First-principles data

At the r²SCAN level, tetragonal Y$_{2}$Ni$_{3}$AuGe$_{4}$ (P$\bar{4}$m2) shows an ω$_{p}$ of 4.93 eV, a Fermi-surface rms average of v$_{F}$ of 6.19 ×10⁵ m/s, a bulk resistivity × electron mean free path of 12.9 ×10⁻¹⁶ Ω m², a minimum plasma energy ħω_p of 4.23 eV, a Drude plasma energy (maximum over directions) of 5.25 eV and a product of resistivity and electron mean free path along the most favourable axis of 11.1 ×10⁻¹⁶ Ω m².
According to r²SCAN, HfNb5 (Cmmm) has a heat of formation of 0.0 eV per atom.
At the r²SCAN level, orthorhombic Sc$_{3}$Ti (Pmm2) shows a density of states at the Fermi level of 1.04 per eV per atom.
At the r2SCAN+rVV10 level, monoclinic C$_{14}$H$_{10}$Br$_{2}$CuN$_{4}$ (P2$_{1}$/c) shows a V$_{zz}$ at the Cu nucleus of -7.54 ×10²¹ V/m², an EFG asymmetry parameter η at the Cu site of 0.13, a magnitude of the Cu quadrupole coupling constant of 40.1 MHz, a Cu NQR frequency ν$_{NQR}$ (highest line) of 20.1 MHz, a V$_{zz}$ at the Br nucleus of 26.1 ×10²¹ V/m² and an EFG asymmetry parameter η at the Br site of 0.34.
At the HSE level, Ag1 Cl2 F4 Ir1 (C2/m) shows a computed energy gap of 0.1 eV.
At the r²SCAN level, orthorhombic EuAl$_{3}$CmO$_{7}$ (Cmm2) shows a mean Bader charge on europium atoms of 1.65 e, a mean Bader charge on aluminum atoms of 2.55 e, an average QTAIM charge on Cm of 2.17 e and a mean Bader charge on oxygen atoms of -1.64 e.
At the r2SCAN+rVV10 level, triclinic C$_{24}$H$_{24}$N$_{6}$O$_{8}$S$_{2}$Zn (P$\bar{1}$) shows a mean Bader charge on nitrogen atoms of -0.75 e, a mean Bader charge on hydrogen atoms of 0.24 e, a mean Bader charge on zinc atoms of 1.40 e, a mean Bader charge on carbon atoms of 0.06 e, a mean Bader charge on oxygen atoms of -1.37 e and a mean Bader charge on sulfur atoms of 3.37 e.
At the r²SCAN level, ScGa2 (P6/mmm) shows a mean Bader charge on scandium atoms of 1.41 e and a mean Bader charge on gallium atoms of -0.71 e.
At the r2SCAN+SOC level, monoclinic C$_{20}$H$_{12}$Ag$_{2}$O$_{4}$ (C2/c) shows a VB spin splitting of 0.00 meV, a spin-splitting parameter α of the valence band of 0.00 eV Å, a conduction-band spin splitting of 0.00 meV and a SOC-induced spin-splitting parameter α (conduction band) of 0.00 eV Å.
At the r2SCAN+rVV10 level, trigonal NaAgGa$_{2}$Cl$_{8}$ (P$\bar{3}$) shows a splitting of the top two valence bands of 0.00 eV.
At the r²SCAN level, tetragonal Ta$_{5}$RhIr$_{4}$ (P4/mmm) shows an interband imaginary permittivity ε″ at 3 eV of 26 and an interband imaginary permittivity ε″ at 5 eV of 14.
According to r²SCAN, N6 Rb2 Re2 Th1 (C2/m) has a density-of-states mass of conduction electrons of 1.6 m₀, an effective DOS N$_{c}$ (T = 300 K) of 4.9e+19 cm^-3, a gap to the next-higher conduction band of 0.93 eV, a hole effective mass of 1.5 m₀, a density of states effective mass of holes of 2.1 m₀ and a VB effective density of states at 300 K of 7.5e+19 cm^-3.
At the r2SCAN+SOC level, monoclinic C$_{8}$H$_{10}$N$_{2}$O$_{3}$ (Cc) shows a VB spin splitting of 0.00 meV and a conduction-band spin splitting of 0.00 meV.
According to r²SCAN, monoclinic Na$_{2}$Cd$_{2}$PoO$_{6}$ (C2/m) has a V/N of 14 Å3/atom.
At the r2SCAN+rVV10 level, orthorhombic RbYbInTe$_{3}$ (Cmcm) shows a magnetic moment of 0.0 Bohr magnetons per atom.
According to r2SCAN+rVV10, AgPbBr4 (P21/c) has a minimum silver–bromine bond distance d$_{min}$ of 2.64 Å and a minimum lead–bromine bond distance d$_{min}$ of 2.95 Å.
According to r2SCAN+rVV10, C14H11N3O2S (P-1) has a splitting of the top two valence bands of 0.09 eV.
According to r²SCAN, tetragonal ordered Mg$_{2.5}$Zn$_{0.5}$Ag$_{2}$ (P4/mmm) has a shear modulus G of 33.1 GPa, a modulus of elasticity in tension of 85.5 GPa, a ν of 0.29, a theoretical density of 5.74 g cm⁻³, a bulk modulus −V(∂P/∂V) of 68.1 GPa and an A^U of 2.4.
At the r2SCAN+U level, monoclinic Na$_{2}$Cr(AsO$_{4}$)(CO$_{3}$) (P2$_{1}$/m) shows a minimum carbon–oxygen bond distance d$_{min}$ of 1.24 Å, a minimum arsenic–oxygen bond distance d$_{min}$ of 1.68 Å, a minimum chromium–oxygen bond distance d$_{min}$ of 1.98 Å and a minimum sodium–oxygen bond distance d$_{min}$ of 2.25 Å.
At the r2SCAN+U level, Mn2O(PO4) (P-1) shows an energy above the hull (EAH) of 33 meV atom⁻¹ and a theoretical density of 3.87 g cm⁻³.
At the r²SCAN level, tetragonal ScTiCu (P4/nmm) shows an average scandium spin moment with its induced spin polarisation included of 0.27 μ_B.
At the r²SCAN level, 193Ir Mössbauer spectroscopy of triclinic Ir$_{4}$PdB$_{4}$ (P$\bar{1}$) shows a ⟨δ⟩ relative to Ir metal of 0.06 mm/s.
According to r²SCAN, tetragonal GaGe$_{4}$V$_{20}$S$_{40}$ (I$\bar{4}$) has an energy above the hull (EAH) of 3 meV atom⁻¹, an atomization energy per atom of 4.60 eV per atom and a theoretical density of 3.79 g cm⁻³.
According to r2SCAN+SOC, rhombohedral Na$_{2}$Hg(CO$_{3}$)$_{2}$ (R$\bar{3}$) has a VB spin splitting of 0.00 meV, a spin-splitting parameter α of the valence band of 0.00 eV Å, a conduction-band spin splitting of 0.00 meV and a SOC-induced spin-splitting parameter α (conduction band) of 0.00 eV Å.